Simulation summary

formula; space group; system; functional; remark; result
SrBe2N2; I4/mcm; O on N's site; r2SCAN with HSE06 band edges; -; "(+1/0) thermodynamic transition level above the valence band edge 3.02 eV; (+1/0) thermodynamic transition level below the conduction band edge 0.04 eV"
yttrium molybdenum oxide (Y2Mo3O12); Pba2; Zr dopant on an Y site, 4c site (0.19, 0.5, 0.47); r2SCAN with HSE06 band edges; further charges may be stable; "(+1/0) thermodynamic transition level above the valence band edge 3.72 eV; (+1/0) thermodynamic transition level below the conduction band edge 1.31 eV"
ilmenite-type LiNbO3; -; Li antisite on the Nb site; r2SCAN with HSE06 band edges; further charges may be stable; "(+1/0) thermodynamic transition level above the valence band edge 2.10 eV; (+1/0) thermodynamic transition level below the conduction band edge 3.39 eV; (0/−4) thermodynamic transition level above the valence band edge 2.22 eV; (0/−4) thermodynamic transition level below the conduction band edge 3.28 eV"
cadmium zinc selenide (CdZn7Se8); F-43m; Se antisite on the Zn site, 24g site at (0.0, 0.25, 0.25); r2SCAN with HSE06 band edges; further charges may be stable; "(+2/+1) thermodynamic transition level above the valence band edge 0.13 eV; (+2/+1) thermodynamic transition level below the conduction band edge 2.09 eV; (+1/0) thermodynamic transition level above the valence band edge 0.58 eV; (+1/0) thermodynamic transition level below the conduction band edge 1.64 eV; (0/−2) thermodynamic transition level above the valence band edge 1.74 eV; (0/−2) thermodynamic transition level below the conduction band edge 0.47 eV"
InPS4; I-4; F dopant on a S site; DD-RSH-CAM; -; "(+1/−1) thermodynamic transition level above the valence band edge 2.65 eV; (+1/−1) thermodynamic transition level below the conduction band edge 1.53 eV"
In2GeSe; I-42d; Ge on Se's site; r2SCAN+rVV10 with HSE06 band edges; -; "(0/−1) thermodynamic transition level above the valence band edge 0.29 eV; (0/−1) thermodynamic transition level below the conduction band edge 0.19 eV"
yttrium gold antimonide (Y3Au3Sb4); I-43d; interstitial H atom; HSE06; -; "(+1/0) thermodynamic transition level above the valence band edge 0.97 eV; (+1/0) thermodynamic transition level below the conduction band edge 0.00 eV"
β-SbO2; -; C dopant on an O site, 8f site at (0.19, 0.45, 0.68); DD-RSH-CAM; -; "(+4/+3) thermodynamic transition level above the valence band edge 0.76 eV; (+4/+3) thermodynamic transition level below the conduction band edge 3.47 eV; (+3/+2) thermodynamic transition level above the valence band edge 0.80 eV; (+3/+2) thermodynamic transition level below the conduction band edge 3.44 eV; (+2/0) thermodynamic transition level above the valence band edge 2.18 eV; (+2/0) thermodynamic transition level below the conduction band edge 2.06 eV"